{"formula": "V_O + H near the interface of m-HfO2(001) on amorphous SiO2", "case": "at a depth of 0.6 Å in amorphous SiO2 from interface 1", "xc": "HISS", "remark": "one site in one model; not checked against measurements", "dissociation energy for release of a free H atom, defect charge q = +1 in both initial and final states [eV]": 3.71, "dissociation energy for release of a free H atom, defect charge q = 0 in both initial and final states [eV]": 1.88}
{"formula": "N_O with added H near the a-HfO2/a-In2O3 interface", "case": "at a depth of 2.3 Å in amorphous In2O3 from interface 1", "xc": "HISS", "remark": "one site in one model; includes a wider rearrangement of the stack; not checked against measurements", "dissociation energy for release of a free H atom, defect charge q = +2 in both initial and final states [eV]": 3.35}
{"formula": "near-interface N–H complex (N on the Si site) in Si3N4/Si(001)", "case": "z = 2.1 Å into Si, with z = 0 at interface 1", "xc": "HSE06", "remark": "one site in one model; includes a wider rearrangement of the stack; not checked against measurements", "dissociation energy for release of a free H atom, defect charge q = +1 in both initial and final states [eV]": 2.19, "dissociation energy for release of a free H atom, defect charge q = 0 in both initial and final states [eV]": 3.52, "dissociation energy for release of a free H atom, defect charge q = -2 in both initial and final states [eV]": 2.17, "dissociation energy to release a free H atom with the Fermi level at the VBM of Si (positive if bound) [eV]": 2.93, "energy required to remove H as a free atom with EF at the center of the Si bandgap [eV]": 3.49, "BE relative to gas-phase atomic H (EC − EF = 0 in Si, positive = favorable binding) [eV]": 3.30}
{"formula": "near-interface P–H complex (P on the Si site) in Si4O5N2/Si(001)", "case": "z = 7.7 Å into Si, with z = 0 at interface 1", "xc": "r²SCAN", "remark": "one site in one model; its depth differs with its charge; not checked against measurements", "dissociation energy for release of a free H atom, defect charge q = +1 in both initial and final states [eV]": 0.87, "dissociation energy to release a free H atom with the Fermi level at the VBM of Si (positive if bound) [eV]": 1.03}
{"formula": "Mg on Ga's site with added H near the interface of Al2O3 on GaN(0001)", "case": "6.2 Å from the Al2O3/Ga-face GaN(0001) interface (interface 1), on the GaN side", "xc": "r²SCAN", "remark": "one site in one model; not checked against measurements", "H binding energy Eb (free-atom reference, EF at the GaN VBM, positive = bound) [eV]": 3.34, "hydrogen binding energy referenced to the isolated atom (Fermi energy at the center of the GaN bandgap, positive if favorable) [eV]": 2.16, "binding energy relative to an isolated H atom with the Fermi level at the conduction band minimum of GaN (positive = bound) [eV]": 0.98}
{"formula": "C on Si's site with added H near the interface of nitrided SiO2 on the polar faces of 4H-SiC", "case": "Si-face 4H-SiC(0001)/nitrided SiO2 interface 1, 0.7 Å on the 4H-SiC side", "xc": "HSE06", "remark": "one site in one model; the passivant doesn't stay bonded at the defect; not checked against measurements", "dissociation energy for release of a free H atom, defect charge q = +1 in both initial and final states [eV]": 4.08, "dissociation energy for release of a free H atom, defect charge q = 0 in both initial and final states [eV]": 2.90, "energy required to remove the bound H as a free atom when the Fermi level lies at the 4H-SiC valence band maximum (VBM) [eV]": 4.08, "Eb vs. free H atom (EF = Ev + Eg/2 in 4H-SiC, > 0 if bound) [eV]": 2.90}
{"formula": "W_Ga with added H near the a-SiO2/a-InGaZnO4 interface", "case": "at a depth of 0.3 Å in amorphous InGaZnO4 from interface 1", "xc": "HSE06", "remark": "one site in one model; the passivant doesn't stay bonded at the defect; an unsure charge correction; its depth differs with its charge; not checked against measurements", "E_bind of H (isolated-atom reference, positive = stable against loss of the atom), EF at the amorphous InGaZnO4 VBM [eV]": 5.40, "E_bind of H (isolated-atom reference, positive = stable against loss of the atom), EF at mid-gap of amorphous InGaZnO4 [eV]": 4.09}
{"formula": "H-decorated O vacancy near the interface of amorphous La2O3 on amorphous SiO2", "case": "at a depth of 6.1 Å in amorphous La2O3 from interface 1", "xc": "r²SCAN", "remark": "one site in one model; a nearby site is lower; a lower state of another sort isn't counted; a lower structure may be missing; the passivant doesn't stay bonded at the defect; its depth differs with its charge; not checked against measurements", "dissociation energy for release of a free H atom, defect charge q = +2 in both initial and final states [eV]": 2.53, "E_bind of H (isolated-atom reference, positive = stable against loss of the atom), EF at the amorphous La2O3 VBM [eV]": 5.22, "E_bind of H (isolated-atom reference, positive = stable against loss of the atom), EF at mid-gap of amorphous La2O3 [eV]": 3.35}